Simulation summary

O6ScTa3 (space group R-3, rhombohedral) / r²SCAN / modulus of rigidity (G) 62 GPa / Young modulus 164 GPa
NiO4Pt3 (space group Fmmm, orthorhombic), temperature: 300 / Boltzmann equation in PET-OMat, on a structure that the potential relaxed and DFT didn't / coherence fraction κ_C/κ_L at 300 K (MLIP, BTE) 0.21 % / τ_4ph⁻¹/τ_tot⁻¹ for heat-carrying phonons at T = 300 K (machine-learned potential, Boltzmann equation) 13.3 % / phonon mean free path at 50% cumulative lattice thermal conductivity at 300 K (BTE, machine-learning potential) 150.3 nm / lattice contribution to the a-axis thermal conductivity at 300 K (MLFF + BTE) 42.39 W/(m·K) / lattice contribution to the thermal conductivity along b at 300 K (Boltzmann transport, ML interatomic potential) 78.21 W/(m·K) / phonon thermal conductivity along the c axis at 300 K from the BTE with an ML potential 51.03 W/(m·K)
CaHgO2 (space group R-3m) / HSE / calculated minimum direct energy gap 4.21 eV / calculated band gap with SOC 3.70 eV
As5Sc6Se (space group C2/m, monoclinic) / isotropic Eliashberg theory in r²SCAN / isotropic Migdal–Eliashberg critical temperature 0.0 K